With r2SCAN meta-GGA, we obtain for the 193Ir Mössbauer spectrum of MgHf2Co2Ir2Al [P-4m2, #115] a QS(Ir) of 0.86 mm/s, a Vzz at the Ir nucleus of 5.12 ×10²¹ V/m² and an iridium electric field gradient (EFG) asymmetry parameter of 0.72.

With r2SCAN meta-GGA, we obtain for the 197Au Mössbauer spectrum of Zr3Ru2Au [P4/mmm, #123] a QS(Au) of 0.07 mm/s, a Vzz at the Au nucleus of 0.69 ×10²¹ V/m² and a gold electric field gradient (EFG) asymmetry parameter of 0.00.

With r2SCAN meta-GGA, we obtain for the 197Au Mössbauer spectrum of Ag3Au2Zn2 [Immm, #71] a QS(Au) of -0.92 mm/s, a Vzz at the Au nucleus of -7.79 ×10²¹ V/m² and a gold electric field gradient (EFG) asymmetry parameter of 0.86.

With r2SCAN meta-GGA, we obtain for the 197Au Mössbauer spectrum of Zr3Tc2Au [P4/mmm] a QS(Au) of -1.99 mm/s, a Vzz at the Au nucleus of -18.8 ×10²¹ V/m² and a gold electric field gradient (EFG) asymmetry parameter of 0.00.

With r2SCAN meta-GGA, we obtain for the 193Ir Mössbauer spectrum of CaZrIr [P4/nmm, #129] a QS(Ir) of -0.26 mm/s, a Vzz at the Ir nucleus of -1.66 ×10²¹ V/m² and an iridium electric field gradient (EFG) asymmetry parameter of 0.00.

With r2SCAN meta-GGA, we obtain for the 197Au Mössbauer spectrum of AuHfN [Pmmn] a QS(Au) of 4.00 mm/s, a Vzz at the Au nucleus of 37.6 ×10²¹ V/m² and a gold electric field gradient (EFG) asymmetry parameter of 0.16.

Calculations on the 197Au Mössbauer spectrum of HfAuB [Cmcm] with r2SCAN meta-GGA yield a QS(Au) of -1.06 mm/s, a Vzz at the Au nucleus of -9.72 ×10²¹ V/m² and a gold electric field gradient (EFG) asymmetry parameter of 0.39.

With r2SCAN meta-GGA, we obtain for the 197Au Mössbauer spectrum of CaAu4Al4 [P42/nmc, #137] a QS(Au) of -1.99 mm/s, a Vzz at the Au nucleus of -18.8 ×10²¹ V/m² and a gold electric field gradient (EFG) asymmetry parameter of 0.09.